Within r2SCAN on HSE06 geometries, gallium-site silver (Ag_{Ga}) in IGZO (space group #10) (Ga and Zn ordered in rows, charge +1, spin 1/2, about Cs symmetry, nucleus: O with 1 Ag at 1.97 Å and 3 In at 2.23 to 2.37 Å, 3.09 Å from the atom with the most spin) is found to have an eQV_zz/h at the ¹⁷O nucleus of -7.50 MHz and a spin-up minus spin-down electron count in the atom's Voronoi cell of 0.010 electrons. Hafnium-site titanium (Ti_{Hf}) in monoclinic hafnium oxide (charge +1, spin 1/2, about C1 symmetry, nucleus: O with 1 Ti at 2.07 Å and 2 Hf at 2.23 to 2.27 Å, with the most spin) was studied in r2SCAN on HSE06 geometries, where its eQV_zz/h at the ¹⁷O nucleus equals -11.2 MHz and its spin-up minus spin-down electron count in the atom's Voronoi cell equals 0.695 electrons. A vacancy of Ga in β-Ga2O3 (space group C2/m) (charge -1, spin 1, on the Ga site with 4 O at a mean 1.84 Å, about C2h symmetry, nucleus: O with 4 Ga at 1.88 to 2.10 Å, 2.74 Å from the atom with the most spin, mean of 4 alike) was studied in r2SCAN on HSE06 geometries, where its eQV_zz/h at the ¹⁷O nucleus equals -2.14 MHz and its spin-up minus spin-down electron count in the atom's Voronoi cell equals 0.031 electrons. Silicon-site iridium (Ir_{Si}) in α-quartz silica (charge +2, spin 1/2, about C2 symmetry, nucleus: O with 1 Si at 1.74 Å and 1 Ir at 1.80 Å, 1.8 Å from the atom with the most spin, mean of 2 alike) was studied in r2SCAN on HSE06 geometries, where its eQV_zz/h at the ¹⁷O nucleus equals -8.48 MHz and its spin-up minus spin-down electron count in the atom's Voronoi cell equals 0.129 electrons. Zirconium-site titanium (Ti_{Zr}) in baddeleyite (zirconia) (charge -2, spin 1, about C1 symmetry, nucleus: O with 3 Zr at 2.10 to 2.22 Å and 1 Ti at 2.25 Å, 2.25 Å from the atom with the most spin) was studied in r2SCAN on HSE06 geometries, where its eQV_zz/h at the ¹⁷O nucleus equals 0.41 MHz and its spin-up minus spin-down electron count in the atom's Voronoi cell equals 0.037 electrons. Within r2SCAN on HSE06 geometries, vanadium (V, which isn't a vacancy) on Zn's site in wurtzite ZnO (space group P63mc) (charge +2, spin 1/2, about Cs symmetry, nucleus: O with 1 V at 1.82 Å and 3 Zn at 2.10 Å, 1.82 Å from the atom with the most spin) is found to have an eQV_zz/h at the ¹⁷O nucleus of 1.28 MHz and a spin-up minus spin-down electron count in the atom's Voronoi cell of 0.016 electrons. Within r2SCAN on HSE06 geometries, Mg on Al's site next to interstitial H in α-Al2O3 (space group R-3c) (charge +1, spin 1/2, about C1 symmetry, nucleus: O with 3 Al at 1.88 to 1.99 Å, with the most spin) (remark: this charge is never the stable one) is found to have an eQV_zz/h at the ¹⁷O nucleus of -10.8 MHz and a spin-up minus spin-down electron count in the atom's Voronoi cell of 0.694 electrons. A nitrogen interstitial (N_{i}) in ordered Hf0.5Zr0.5O2 (space group #7) (polar orthorhombic phase, Hf and Zr in alternate (001) planes, charge 0, spin 1/2, about C1 symmetry, nucleus: O with 2 Zr at 2.01 to 2.22 Å and 1 Hf at 2.14 Å, 2.53 Å from the atom with the most spin) was studied in r2SCAN on HSE06 geometries (remark: the sign means little, as η is near 1), where its eQV_zz/h at the ¹⁷O nucleus equals 1.43 MHz. Within r2SCAN on HSE06 geometries, a vacancy of Ge in rutile GeO2 (space group P42/mnm) (charge 0, spin 1, about Cs symmetry, nucleus: O with 1 O at 1.23 Å and 2 Ge at 2.13 to 2.17 Å, 1.23 Å from the atom with the most spin) (remark: a lower, rearranged state exists; the state is in doubt; the ground state is unsure) is found to have an eQV_zz/h at the ¹⁷O nucleus of -12.3 MHz and a spin-up minus spin-down electron count in the atom's Voronoi cell of 0.468 electrons. Within r2SCAN on HSE06 geometries, P on Si's site in HfSiO4 (space group I41/amd) (charge -2, spin 1/2, about C1 symmetry, nucleus: O with 1 Si at 1.66 Å and 2 Hf at 2.06 to 2.30 Å, 2.88 Å from the atom with the most spin) (remark: this charge is never the stable one) is found to have an eQV_zz/h at the ¹⁷O nucleus of 3.00 MHz and a spin-up minus spin-down electron count in the atom's Voronoi cell of 0.016 electrons. Titanium-site aluminum (Al_{Ti}) in anatase titanium dioxide (charge +1, spin 1, about Cs symmetry, nucleus: O with 1 Al at 1.87 Å and 2 Ti at 1.88 to 2.04 Å, 2.65 Å from the atom with the most spin, mean of 2 alike) was studied in r2SCAN on HSE06 geometries (remark: a lower, rearranged state exists), where its eQV_zz/h at the ¹⁷O nucleus equals -1.37 MHz and its spin-up minus spin-down electron count in the atom's Voronoi cell equals 0.061 electrons. Within r2SCAN on HSE06 geometries, the vacancy–oxygen complex (Va_{N}–O_{N}) in sinoite (disilicon dinitride oxide) (charge +1, spin 1/2, about C1 symmetry, nucleus: O with 2 Si at 1.61 to 1.64 Å, 1.61 Å from the atom with the most spin) (remark: this charge is never the stable one) is found to have an eQV_zz/h at the ¹⁷O nucleus of -4.67 MHz and a spin-up minus spin-down electron count in the atom's Voronoi cell of 0.070 electrons.